Simulation summary

compound & symmetry & case & functional & result \\
\hline
Cu2MgSiTe3S & Cm & (11-1) surface, ending in half a plane of Mg over S and, on the other side, ending in half a plane of Mg over Te & r2SCAN+rVV10 & mean surface energy 0.57 J/m²; mean tensile surface stress averaged over directions -0.3 N/m \\
Cu2InSeS2 & Cc, no. 9 & (001) slab, outermost layer 2 S, subsurface Se and, on the other side, outermost layer 2 Cu, subsurface In & r2SCAN & mean surface energy 0.58 J/m²; mean tensile surface stress averaged over directions -0.8 N/m \\
fluorite-type PtAl2 & Fm-3m, no. 225 & (100) slab, outermost layer Pt, subsurface 2 Al and, on the other side, outermost layer 2 Al, subsurface Pt & r2SCAN & mean surface energy 1.78 J/m²; mean tensile surface stress averaged over directions 1.0 N/m \\
Al2GeSe & I-42d, no. 122 & (101) slab, outermost layer half a plane of Al, subsurface Ge and, on the other side, outermost layer half a plane of Al, subsurface Se & r2SCAN & mean surface energy 0.90 J/m²; filled surface states above valence top 0.28 eV; empty surface states below conduction bottom 0.25 eV; mean tensile surface stress averaged over directions 1.1 N/m \\
Ag2InAlSe4 & I-4, no. 82 & (102) slab, outermost layer Se, subsurface Ag2InAlSe2 & r2SCAN+rVV10 & mean surface energy 0.55 J/m²; filled surface states above valence top 0.27 eV; mean tensile surface stress averaged over directions 0.4 N/m \\
SrCo2GeN & Cmcm & (001) surface, ending in SrGe over Co and, on the other side, ending in Co over N & r2SCAN & mean surface energy 1.54 J/m²; mean tensile surface stress averaged over directions 0.7 N/m \\
Cu2O & Imma, no. 74 & (100) slab, outermost layer half a plane of Cu, subsurface CuO & r2SCAN & mean surface energy 0.48 J/m²; mean tensile surface stress averaged over directions -1.0 N/m \\
Rh2MnGa & Fm-3m, no. 225 & (111) slab, outermost layer half a plane of Rh, subsurface Ga and, on the other side, outermost layer half a plane of Rh, subsurface Mn & r2SCAN & mean surface energy 2.32 J/m²; mean tensile surface stress averaged over directions 2.1 N/m \\
FeAl & P4/mmm, no. 123 & (100) slab, outermost layer Fe, subsurface Al and, on the other side, outermost layer Al, subsurface Fe & r2SCAN & mean surface energy 2.27 J/m²; mean tensile surface stress averaged over directions 2.1 N/m \\
C15 CaAl2 & Fd-3m, no. 227 & (110) slab, outermost layer CaAl, subsurface Al and, on the other side, outermost layer Al, subsurface CaAl & r2SCAN & mean surface energy 1.12 J/m²; mean tensile surface stress averaged over directions 0.4 N/m \\
NbAs & P-6m2, no. 187 & (10-10) slab, outermost layer Nb, subsurface As and, on the other side, outermost layer As, subsurface Nb & r2SCAN & mean surface energy 2.18 J/m²; mean tensile surface stress averaged over directions 1.0 N/m \\
CeAuCd & P-62m, no. 189 & (10-11) slab, outermost layer Cd, subsurface Ce and, on the other side, outermost layer Ce, subsurface Cd & r2SCAN & mean surface energy 0.97 J/m²; mean tensile surface stress averaged over directions 0.7 N/m \\
MoFe2 Laves phase & P6_3/mmc, no. 194 & (0001) slab, outermost layer Mo, subsurface Fe and, on the other side, outermost layer 3 Fe, subsurface Mo & r2SCAN & mean surface energy 2.74 J/m²; mean tensile surface stress averaged over directions 2.4 N/m \\
BaTl2 & P6_3/mmc, no. 194 & (0001) slab, outermost layer Tl, subsurface Tl and, on the other side, outermost layer Ba, subsurface Tl & r2SCAN & mean surface energy 0.58 J/m²; mean tensile surface stress averaged over directions 0.1 N/m \\
Hf5CN4 & R-3m, no. 166 & (10-11) slab, outermost layer Hf, subsurface N, Hf, N, Hf and C and, on the other side, outermost layer N, subsurface Hf, N, Hf and C & r2SCAN & mean surface energy 2.59 J/m²; mean tensile surface stress averaged over directions -0.4 N/m \\
W2NiP3 & C2/m & (20-1) surface, ending in P over W and, on the other side, ending in P over P and W2Ni & r2SCAN & mean surface energy 1.91 J/m²; mean tensile surface stress averaged over directions 2.2 N/m \\